According to PET-OMat-S (machine-learned potential), B$_4$NAsSb$_2$ [P3m1] has a formation energy of 0.58 eV/atom.

According to DFT (r2SCAN), RuTi$_2$Si$_2$ [P4/mbm] has a N(E) within ~0.2 eV of E$_F$ of 0.551 states/eV per atom.

According to optB88-vdW, HgSbAs [P3m1] (remark: doubtful: it includes the strain energy of another functional's geometry) has an energy per atom referenced to the R3m structure of -77.76 meV/atom.

According to mBEEF, Al$_6$Cu$_2$CoIr [P3m1] (+4.5% shear strain between [0001] and [1-100]) has a N(E) within ~0.2 eV of E$_F$ of 0.253 states/eV per atom.

At the hybrid DFT (HSE06) level, MgZn7S7Se [P3m1] shows a computed minimum direct band gap of 2.963 eV and a median photon energy of the optical transitions of 7.436 eV.

At the DFT (PBEsol) level, AgNa$_2$CsO$_2$ [I4/mmm] shows a formation energy of -1.00 eV/atom.

According to DFT (PBEsol), Yb3InC [Pm-3m] has a formation energy of -0.05 eV/atom.

At the DFT (r2SCAN) level, Ni$_5$Au$_3$ [I-4m2] (remark: doubtful; without LO-TO splitting) shows a highest-frequency Γ mode without LO–TO splitting of 241 cm⁻¹.

At the DFT (PBEsol) level, GaCd$_2$AgO$_4$ [Fmm2] shows a V/N of 14.8 Å³/atom.

At the hybrid DFT (HSE06) level, CaCrIrGe2 [I-4m2] shows a computed band gap of 0.00 eV.

At the DD-r2SCANH level, Zn$_5$MgS$_4$Se$_2$ [P3m1] (at 2 GPa) shows a computed band gap of 3.30 eV.

Measurements on unstrained Al2Au (Fm-3m) find a band gap of 0 eV (a metal, no gap). According to hybrid DFT (HSE06), purple plague (Al$_2$Au) [Fm-3m] (-2% uniaxial strain along [110]) has a computed band gap of 0.00 eV.

At the DSH level, AgLi$_3$I$_4$ [Amm2] shows a computed band gap of 5.41 eV.

According to MACE-MPA-0 (machine-learned potential), CoCuSn3 [P63mc] has a V/N of 19.9 Å³/atom.

According to DFT (PBEsol), Sn$_3$Ag$_4$Au$_2$ [P-1] has a V/N of 19.7 Å³/atom.

According to DFT (r2SCAN), TiMg$_2$O$_4$ [Imma] (-2.4% biaxial strain in the (010) plane, other dimensions held) has a conduction-band effective mass of 1.68 m0.

According to SevenNet-l3i5 (machine-learned potential), BiCu$_2$SrF$_8$ [P-1] has a V/N of 14.9 Å³/atom.

At the MACE-MPA-0 (machine-learned potential) level, PbSnMo$_6$ [Pm-3] shows a formation energy of 0.24 eV/atom.

According to DFT (r2SCAN), Ta4Mo3Ir [Pmmm] (+2.4% biaxial strain in the (001) plane, other dimensions held) has a nearest-neighbor distance averaged over all atoms of 2.786 Å, a distance from tantalum to the closest atom in its first coordination shell of 2.759 Å and a maximum first-shell bond length around tantalum of 2.847 Å.

According to hybrid DFT (HSE06), In$_3$Pd$_2$Hf$_3$ [P-62m] has a V/N of 20.1 Å³/atom.

According to PET-MAD-S 1.6 (machine-learned potential), Ga$_4$V$_8$BC$_3$ [R3m] (-0.8% biaxial strain in the (0001) plane) has a V/N of 11.8 Å³/atom.

According to HSEsol, Ni$_3$Pt$_5$ [I-4m2] has a total magnetic moment per atom of 0.61 μ_B/atom.

At the HISS level, ordered Sr$_{0.25}$Ba$_{0.75}$Au [P3m1] shows a V/N of 40.9 Å³/atom.

At the mBEEF level, Cu2BiScSe4 [No. 38] shows an absorption edge at α = 10 μm⁻¹ of 1.338 eV, a reflectivity R(λ = 589 nm) of 36.56 %, a n at 589 nm of 3.556, an extinction coefficient at 589 nm of 1.290, a n at 193 nm of 1.485 and an extinction coefficient at 193 nm of 1.518.

At the r2SCAN+rVV10 level, SbPbF$_7$ [P-1] (at 4 GPa) (remark: doubtful) shows a hole effective mass (harmonic mean over directions) of 2.771 m0.

At the DFT (r2SCAN) level, Al$_5$Gd$_3$O$_{12}$ garnet shows an isotropic shear modulus μ (Hill approximation) of 108.8 GPa, a Young's modulus E in the Hill approximation of 272.9 GPa, a c$_{11}$ of 331.4 GPa, a c$_{12}$ of 111.7 GPa, a c$_{44}$ of 108.1 GPa and a maximum spin magnetic moment on a single atom of 6.930 Bohr magnetons.

At the DFT (LDA) level, In$_3$Au$_4$Sb [P2/c] (remark: doubtful: it includes the strain energy of another functional's geometry) shows a total energy with respect to the I4/mmm-ordered phase of -80.64 meV/atom.

At the DFT (PBEsol) level, VN$_4$ [P-1] (remark: not the ground state) shows a total magnetic moment per atom of 0.28 μ_B/atom.

At the DFT (LDA) level, TiHf$_2$Si$_2$ [C2/m] shows a N(E) within ~0.2 eV of E$_F$ of 0.646 states/eV per atom.

At the DFT (PBEsol) level, Mn$_2$NbZr [I4$_1$/amd] (no spin) shows a lattice constant a of 6.169 Å, a length of lattice vector c of 12.31 Å, a crystal density of 8.336 g cm⁻³ and a nearest-neighbor distance averaged over all atoms of 2.620 Å.

According to PET-OMat-S (machine-learned potential), MgNbFeAl [F-43m] has a lowest ω$_{opt}$(Γ) (< 0 if imaginary) of 193.1 cm⁻¹.

According to r2SCAN-L, DyOF [R-3m] has a maximum spin magnetic moment on a single atom of 4.772 Bohr magnetons.